Calculated properties

Formula & Symmetry & Case & Functional & Remark & Result \\
\hline
orthorhombic MnFeCoNi & Pmmm, No. 47 & 3 GPa & DFT (PBEsol) & - & near-Fermi-level density of states (DOS, window half-width ≈ 0.4 eV) 1.335 states/eV per atom; largest local magnetic moment (spin contribution) 2.252 μB \\
rhombohedral MnGeTe$_{3}$ & R-3, No. 148 & (10-10)-layered antiferromagnetic order & r²SCAN+rVV10 & - & near-Fermi-level density of states (DOS, window half-width ≈ 0.4 eV) 0.462 states/eV per atom; largest local magnetic moment (spin contribution) 3.744 μB \\
monoclinic TiMo$_{3}$Ge$_{8}$ & Pm, No. 6 & - & MS2 & - & near-Fermi-level density of states (DOS, window half-width ≈ 0.4 eV) 0.404 states/eV per atom \\
W2Re2S5Te3 & P3m1 & -1% biaxial strain in the (0001) plane & SCAN+rVV10 & - & near-Fermi-level density of states (DOS, window half-width ≈ 0.4 eV) 0.321 states/eV per atom; strain energy 2.861 meV per atom; half-trace of the in-plane stress tensor (compression negative) -2.330 GPa \\
triclinic C$_{4}$N$_{5}$S$_{3}$ & P-1, No. 2 & 4 GPa & HSE06+D3(BJ) & - & near-Fermi-level density of states (DOS, window half-width ≈ 0.4 eV) 0.115 states/eV per atom \\
orthorhombic AuGa$_{2}$ & Pbca, No. 61 & lattice parameters set to AuSn$_{2}$ values & BEEF-vdW & - & near-Fermi-level density of states (DOS, window half-width ≈ 0.4 eV) 0.489 states/eV per atom \\
monoclinic Zr$_{4}$PdPt$_{3}$Ge$_{4}$ & Pm, No. 6 & - & r²SCAN-L & doubtful: the average over energy may be far from the value at the Fermi level itself, and can even change the other way & near-Fermi-level density of states (DOS, window half-width ≈ 0.4 eV) 0.287 states/eV per atom \\
trigonal Ta$_{2}$TiSi$_{3}$C$_{6}$ & P3m1, No. 156 & (11-20) plane strained biaxially by +3%, remaining dimensions unchanged & HSE06 hybrid DFT & doubtful: the average over energy may be far from the value at the Fermi level itself, and can even change the other way & near-Fermi-level density of states (DOS, window half-width ≈ 0.4 eV) 0.247 states/eV per atom \\